- Cs₂PoI₆ (Fm3̄m, No. 225), Ta_{Po} center, 1 in every 4 substituted: DFT (PBEsol) ΔE_sub -0.57 eV
- MoAl5 (R-3c), Cd substituting for Mo, 1 in 8: r2SCAN+SOC ΔE_sub 3.59 eV
- AlPd (P2₁3, No. 198), Ge_{Al} center, 1 in every 16 substituted: SevenNet-0 (machine-learned potential) ΔE_sub 0.92 eV
- rhombohedral lanthanum aluminium oxide (R3̄c, No. 167), W_{Al} center, 1 in every 8 substituted: r2SCAN+D3(BJ)-ATM ΔE_sub 6.11 eV
- FeSi-type ruthenium monosilicide (P2₁3, No. 198), Mn_{Si} center, 1 in every 16 substituted: BEEF-vdW ΔE_sub 1.56 eV
- Sc2In3AlN6 (Pmm2), P substituting for N (site 4 of 6), 1 in 12: DFT-LDA (remark: doubtful: it includes the strain energy of another functional's geometry) ΔE_sub 3.18 eV
- PtSSe, P_{Se} center (site 3 of 4) in a sheet, 1 in every 12 substituted: r2SCAN+SOC (remark: doubtful: it includes the strain energy of another functional's geometry) ΔE_sub 1.08 eV
- scheelite-type calcium molybdenum oxide, Fe_{Ca} center, 1 in every 4 substituted: HSE06 hybrid DFT ΔE_sub 4.86 eV
- Pd₉TaMg₂ (P4/mmm, No. 123), Zn_{Mg} center, 1 in every 8 substituted: SevenNet-0 (machine-learned potential) ΔE_sub 0.63 eV
- ZnCdTe₂ (P4̄m2, No. 115), Hg_{Zn} center, 1 in every 8 substituted: r2SCAN meta-GGA ΔE_sub 0.73 eV
- Al₂NiTi (P3m1, No. 156), Zn_{Ni} center, 1 in every 9 substituted: DFT (PBEsol) ΔE_sub 0.84 eV
- Bi₂O₂Te (bismuth oxytelluride) (I4/mmm, No. 139), Sn_{Bi} center, 1 in every 10 substituted: r2SCAN meta-GGA ΔE_sub 0.17 eV
- SnSb11 (P3m1), Ge substituting for Sn, 1 in 4: PET-OMat-S (machine-learned potential) ΔE_sub 0.24 eV
- Sn₃In₃Se₈ (R3̄m, No. 166), Te_{Se} center (next to 1 In and 3 Sn), 1 in every 16 substituted: DFT (PBEsol) ΔE_sub 0.47 eV
- Rh2NiAl (P4/mmm), Si substituting for Al, 1 in 8: MACE-MPA-0 (machine-learned potential) ΔE_sub 0.16 eV
- Y2Sc3In3N8 (C2/m), Pb substituting for Y, 1 in 4: HSE06 hybrid DFT ΔE_sub 7.17 eV